Simulation summary

Fe3Co2Ni (space group P3m1) by r2SCAN (remark: not the ground state) -> net magnetization 2.15 μB per atom
CsReCl6(11-20) slab (space group R-3), 14.0 Å film by PBEsol -> net magnetization 0.25 μB per atom
FePtTe4 (space group P2/m) by PBEsol -> net magnetization 0.13 μB per atom
CsNdS2 (space group R-3m), (11-20) surface, 4.2 Å film by PBEsol -> net magnetization 0.75 μB per atom
VTlF2, (11-20) film, about 10 Å thick (on the ordered crystal's own axes) by HSE06 -> net magnetization 0.75 μB per atom
Co2PdNi6(001) slab (space group C2/m), 21.3 Å film by PBEsol -> net magnetization 0.86 μB per atom
ZrRuCo4 (space group F-43m) by r2SCAN -> net magnetization 1.29 μB per atom
LaCoGeN (space group P4/nmm), (100) surface, 5.7 Å film by HISS -> net magnetization 0.38 μB per atom
ordered Zr0.5Ti1.5CuAu3 (space group I4mm) by PBEsol -> net magnetization 0.10 μB per atom
Mn2CoNi3Au2N (space group Fmm2) by PBEsol -> net magnetization 0.92 μB per atom
RhCo2Pt(100) slab (space group I-4m2), 3.7 Å film by HSE06 -> net magnetization 1.59 μB per atom
Ti5TaCo6, (010) surface slab, about 12 Å thick ({110} on the underlying cubic axes), with Ir for the outermost Co by r2SCAN -> net magnetization 0.33 μB per atom